Calculated properties

When an O atom (bonded to 2 In and 1 Ga; 2.68 Å from the defect) at an O vacancy (charge 0; the missing O was bonded to 2 In and 1 Ga; nearest metals In at 2.4 Å, In at 2.5 Å, Ga at 3.1 Å, Ga at 3.4 Å and In at 3.5 Å) in InGaZnO4 in a low-density amorphous state at 5.24 g/cm³ is calculated with HSE06 on r²SCAN geometries (remark: such values missed their lab check; a learned potential made the glass), the quadrupole coupling C_Q of ¹⁷O is 4.11 MHz. We ran r²SCAN+rVV10//rev-vdW-DF2 on breakdown of CCHCHC(C)CHC already adsorbed on rhodium (211) into CCHCHCC* and CHC* (remark: the same calculation in rev-vdW-DF2 missed its lab check; the slab's lower magnetic state isn't used) and found that its activation barrier from the adsorbed reactant is 1.18 eV. We ran HSE06 + a hydrogenic model with r²SCAN's band mass on a Cl-on-Te substitution (Cl_Te) in rhombohedral Bi2Te3 (on the 3a site with 6 Bi neighbours at a mean 3.27 Å) (remark: spin-orbit coupling matters here, and is left out; this method missed its lab check) and found that its transition level above valence band (+1/0) is 0.83 eV and its transition level below conduction band (+1/0) is 0.00 eV. When an ordered monolayer of the thiol C2H6S (R-SH → RS* + ½ H2, R = ethyl) on bare Ru(0001) (5.29 molecules per nm², 1 per cell) is calculated with optB88-vdW on rev-vdW-DF2 geometries (remark: not checked against measurements; noisy by about 0.05 eV), the work function of the uncoated surface is 5.32 eV. We ran RPBE on r²SCAN geometries on an Ag-on-Al substitution (Ag_Al) in RuAl intermetallic in Pm-3m, no. 221 (remark: not checked against measurements) and found that its solution energy (against bulk Ag and bulk Al) is 3.34 eV. We ran rev-vdW-DF2//r²SCAN+rVV10 on the reaction O-H* + Sn(NMe2)4 → O-Sn(NMe2)3* + HNMe2 (first ligand exchange) on wurtzite-phase ZnO(0001) ALD starting surface with 5.6 bridging hydroxyls (OH) per nm² (1.08 nm² cell) (remark: not checked against measurements; the polar slab has an unscreened field) and found that its adsorption energy before reaction (negative if bound) is -1.93 eV, its reaction energy (from the separated reactants to the separated products) is -1.54 eV, its reaction energy (from the separated reactants to the separated products, at the best site found) is -1.89 eV, its reaction energy (from the separated reactants to the adsorbed products, before desorption) is -2.21 eV and its desorption energy of the gaseous product is 0.67 eV. When Ge on N's site in wurtzite AlN in P63mc (in its lowest form at each charge) is calculated with r2SCAN meta-GGA (remark: not checked against measurements), the lowest principal value of the elastic dipole (positive if it expands the crystal) (charge +1, Fermi level at the valence band top) is 17.8 eV, the middle principal value of the elastic dipole (positive if it expands the crystal) (charge +1, Fermi level at the valence band top) is 23.1 eV and the highest principal value of the elastic dipole (positive if it expands the crystal) (charge +1, Fermi level at the valence band top) is 26.6 eV. When an S atom (bonded to H and C, and to 2 Mo of the surface) of intact adsorbed EtSH on Mo(110), with half a layer of O in threefold hollows (2×1) (coverage 0.89 per nm²) is calculated with r²SCAN ΔSCF on r²SCAN+rVV10 geometries (remark: its lab check passed, but had no case like this; at best metastable, as a reacted form is lower), the core-level S 2p3/2 binding energy (from the Fermi level, calibrated to one measured line) is 163.88 eV. We ran r²SCAN on r²SCAN+rVV10 geometries on the reaction Si-O + HCl → Si-Cl + H-O of one molecule with one Si-O bond in amorphous SiO2 (at one 1.61 Å bond picked as typical, with the attacked Si bonded to 4 O, and the leaving O to 2 Si at an angle of 158° to the bond) (remark: not checked against measurements; a learned potential made the glass) and found that its energy of the molecule beside the bond before it reacts (relative to the free gas and the empty glass) is 0.29 eV. We ran HSE06 hybrid DFT on Al adatom defect on a suspended 1T-ZrSe2 monolayer (remark: such values missed their lab check) and found that its transition level above valence band (+2/+1) is 0.30 eV, its transition level below conduction band (+2/+1) is 0.91 eV and its transition level relative to the vacuum level (+2/+1) is -5.88 eV. When the reaction C3H9OSi* + H* → C3H10OSi at a full inhibitor layer of (dimethylamino)trimethylsilane (bound by SiMe3(NMe2) + H* → SiC3H9* + C2H7N; 2.8 per nm²) on Cu2O(100) with 5.6 bridging OH per nm² (a model of copper's native oxide) (1.43 nm² cell) is calculated with transition-state theory on optB88-vdW//r²SCAN+rVV10 (remark: r2SCAN+rVV10 missed its lab check on layers' densities and losses; a lower path may exist; an unconfirmed saddle; with estimated vibrations), the log10 of the net rate per site in s⁻¹, ignoring competing reactions (150 °C) is -16.3, the log10 of the net rate per site in s⁻¹, ignoring competing reactions (250 °C) is -9.5, the log10 of the net rate per site in s⁻¹, ignoring competing reactions (350 °C) is -4.9 and the log10 of the net rate per site in s⁻¹, ignoring competing reactions (450 °C) is -1.7. We ran PBEsol on r²SCAN+rVV10 geometries on an unsupported 12-cation-layer Hf0.5Zr0.5O2 (010) slab cleaved from the monoclinic P21/c phase (Hf and Zr in alternate planes, bare) (remark: not checked against measurements) and found that its surface energy (mean of both faces) is 1.42 J/m2, its energy relative to the bulk monoclinic (P21/c) phase is 195.6 meV per cation and its magnitude of the difference between its faces' vacuum levels is 0.06 eV. When an Al–Al defect pair (Al_Hf–Al_Hf) in monoclinic HfO2 in P21/c, no. 14 (charge 0, atom: O with 1 O at 1.48 Å, 1 Al at 1.86 Å and 1 Hf at 2.36 Å, 1.9 Å from the defect) is calculated with r²SCAN ΔSCF (remark: such values missed their lab check), the core-level O 1s binding-energy shift (relative to the same site in the perfect crystal) is 1.97 eV, the core-level O 1s binding-energy shift (relative to the mean over O's sites in the perfect crystal) is 2.21 eV, the initial-state part of the O 1s shift (relative to the same site in the perfect crystal) is 1.80 eV and the final-state (screening) part of the O 1s shift (relative to the same site in the perfect crystal) is 0.17 eV. When an unsupported 6-cation-layer ZrO2 (100) slab cleaved from the monoclinic P21/c phase (at +3% biaxial strain, bare) is calculated with one-shot HSE06 on r²SCAN+rVV10 orbitals and geometries (remark: not checked against measurements; the k-mesh can miss a band edge), the electron affinity (from the bulk band edge, mean of both faces) is 3.37 eV. When a Si vacancy near the interface of SiO2 on 4H-SiC(11-20) (5.3 Å into the 4H-SiC from interface 2, at a site bonded to 4 C, Fermi level at the VBM of 4H-SiC, against Si) is calculated with HISS (remark: one site in one model; the defect moves or rebonds away from this site; not checked against measurements), the formation energy (charge +2) is 4.26 eV, the formation energy (charge +1) is 5.68 eV and the formation energy (charge 0) is 7.97 eV. When a threefold-coordinated Si with two O and one Si neighbours and an unpaired dangling bond, near the SiO2/Si(110) interface (1.4 Å into the amorphous SiO2 from interface 1, total charge 0, reaction: Si• + H2 → Si-H + H) is calculated with r²SCAN + transition-state theory with a kT/h prefactor (remark: one path at one site in one model; the released atom ends up bonded, not free; the same calculation in HSE06 missed its lab check), the log10 of the zero-point-corrected forward rate per second (at 125 °C) is 3.9, the log10 of the zero-point-corrected forward rate per second (at 400 °C) is 7.8, the log10 of the zero-point-corrected reverse rate per second (at 125 °C) is 4.5 and the log10 of the zero-point-corrected reverse rate per second (at 400 °C) is 8.2. When a Ga atom (bonded to 5 O; 2.96 Å from the defect) at an O vacancy (charge 0; the missing O was bonded to 2 In and 1 Ga; nearest metals Ga at 1.6 Å, In at 2.0 Å, In at 2.2 Å, Ga at 3.0 Å and In at 3.5 Å) in amorphous In-Ga mixed oxide with a molar In-to-Ga ratio of 3:1 is calculated with r2SCAN meta-GGA (remark: not checked against measurements; a learned potential made the glass; with the core hole its sign may differ), the initial-state Ga 1s binding-energy shift (relative to its element's mean in the defect-free film) is 0.20 eV and the initial-state Ga 1s binding-energy shift (relative to the same atom without the defect) is -0.05 eV. When NH on Se's site in free-standing monolayer 2H-MoSe2 is calculated with rev-vdW-DF2 (remark: not checked against measurements), the formation energy when neutral (from N2 gas, H2 gas and solid Se) is -0.09 eV. We ran ωB97M-V//ωB97X-D3(BJ) on gas-phase abstraction from RhCl(CO)2 by SiH3 to form Rh(CO)2 and SiH3Cl (remark: this method missed its lab check on activation energies; the saddle lies below the separated products) and found that its activation enthalpy at 298 K (from separated reactants, doublet path) is -148.0 kJ/mol. When interstitial Na at the intrinsic stacking fault on (111) in GaP in F-43m (charge +1) is calculated with r²SCAN (VASP) (remark: not checked against measurements; uncertain by about 0.005 eV from the potential step across the fault), the segregation energy (on the lowest site in the fault, negative if bound, from the side of the polar fault on which the guest's energy is lower) is -0.548 eV. We ran PBEsol on r²SCAN+rVV10 geometries on Zr in place of Hf at the 180° domain wall on (100) in polar orthorhombic (Pca21) Hf0.5Zr0.5O2 (with the tetragonal pattern kept and the polar layers in register, cations ordered in planes that alternate along c, charge 0, defect at (0, 0, 0) of the non-polar parent's cell, one defect per 51 Å² of wall) (remark: not checked against measurements) and found that its size of its energy difference between the two domains is 0.000 eV. We ran binary-encounter-Bethe (BEB) theory on Hartree-Fock orbitals with an ωB97M-V threshold on gaseous GeF4(thf) (name: tetrafluoro(tetrahydrofuran)germanium) (remark: not checked against measurements) and found that its total electron-impact ionization cross section at 12 eV is 0.0518 Å², its total electron-impact ionization cross section at 15 eV is 0.410 Å², its total electron-impact ionization cross section at 20 eV is 2.52 Å², its total electron-impact ionization cross section at 30 eV is 7.73 Å², its total electron-impact ionization cross section at 50 eV is 13.3 Å² and its total electron-impact ionization cross section at 70 eV is 15.4 Å². When the reaction AlH3(N(CH3)3)* → AlH2(N(CH3)3)* + H* on Al/Sc-terminated Al3Sc(111) precovered with 10.3 Sc per nm² (1.16 nm² cell) is calculated with harmonic transition-state theory on r²SCAN+rVV10//rev-vdW-DF2 (remark: the same calculation in rev-vdW-DF2 missed its lab check on clean surfaces' barriers; the saddle has no imaginary mode on a rigid slab; may include the slab's own magnetism; may be too fast, as any rise to the separated fragments isn't counted), the log10 of the reaction probability per collision from the gas (300 °C) is 0.0. When the gas-phase reaction HN(CH3)2 + Si(NH2)4 → NH3 + Si(NH2)3(N(CH3)2) (second reactant: a molecular model of an amino group; surface modeled: silicon nitride) is calculated with ωB97X-D3(BJ), the reaction entropy at 298 K and 1 bar is -9.0 J/(mol K) and the zero-point contribution to the reaction enthalpy is -4.8 kJ/mol.